{"formula": "yttrium indium nitride (Y2InN3)", "sg": "P-3m1", "case": "+2% uniaxial strain along [0001], other dimensions held", "xc": "HSE06@PBE", "computed band gap [eV]": 1.66}
{"formula": "lithium magnesium chloride (Li6MgCl8)", "sg": "Fm-3m", "case": "-2.25% biaxial strain in the (110) plane", "xc": "r²SCAN", "computed band gap [eV]": 6.96}
{"formula": "ordered WSe0.5Te1.5", "sg": "P3m1", "case": "+2.4% uniaxial strain along [11-20]", "xc": "PBE0", "computed band gap [eV]": 1.73}
{"formula": "indium gallium aluminum nitride (InGaAlN3)", "sg": "Cm", "case": "Cm order with 57% unlike pairs", "xc": "HSE06@PBE", "computed band gap [eV]": 2.41}
{"formula": "InGaTe2", "case": "sheet", "xc": "r²SCAN", "computed band gap [eV]": 1.68}
{"formula": "strontium magnesium antimonide (SrMg2Sb2)", "sg": "P-3m1", "xc": "GW (G₀W₀@PBE)", "computed band gap [eV]": 1.62}
{"formula": "alpha-LiGaO2", "sg": "R-3m", "case": "-1% uniaxial strain along [0001]", "xc": "PBE0@PBE", "computed band gap [eV]": 6.46, "experiment": "unstrained LiGaO2 (orthorhombic, Pna21): band gap 5.6 eV"}
{"formula": "ordered BiSbSe0.5Te2.5", "case": "2D slab", "xc": "RPBE", "computed band gap [eV]": 0.79}